When Ti2Ni2AlBi in I-42d is calculated with MACE-MPA-0 (machine-learned potential), the shear modulus (Hill average) is 50.89 GPa, the Young's modulus (Hill average) is 132.0 GPa, the elastic constant C11 is 175.9 GPa, the elastic constant C12 is 80.85 GPa, the elastic constant C13 is 71.48 GPa and the elastic constant C33 is 175.2 GPa.
When the (10-10) surface of TaMoN2 in P-3m1 (12.4 Å film) is calculated with DFT-PBEsol, the surface energy is 2.32 J/m².
When a neutral missing oxygen atom (Va_O) (site 1 of 4) in CrVP2O8F2 in P-1 (28-atom supercell, elemental reference states) is calculated with DFT (r2SCAN) (remark: doubtful: it includes the strain energy of another functional's geometry), the formation energy is 2.51 eV.
We ran DFT-PBEsol on a (100) film of AgAlO2 (about 11 Å thick) and found that its lattice constant a is 5.447 Å, its lattice constant b is 8.788 Å, its mean distance to the nearest neighbour is 1.852 Å and its height between the outermost atoms is 9.336 Å.
We ran DFT (r2SCAN) on phosphorus on the sulfur site (PS) in Ag2Al2SSe3 in C2 (1-in-4 replacement) and found that its substitution energy is 1.98 eV.
When Ti substituting for W (next to 7 Ta and 7 W) in Ta7W5 in Cmmm (1 in 10) is calculated with DFT-PBEsol, the density of states within about 0.4 eV of the Fermi level is 0.916 states/eV per atom.
We ran DFT (r2SCAN) on Cs4AlGa3H8 in Cm (remark: doubtful) and found that its mean distance to the nearest neighbour is 1.980 Å and its mean distance from Ga to its 2 nearest neighbours is 1.649 Å.
We ran MS2 on Ca3MgMo4O16 in C2 (remark: doubtful) and found that its hole mass (harmonic mean over directions) is 3.739 m_e.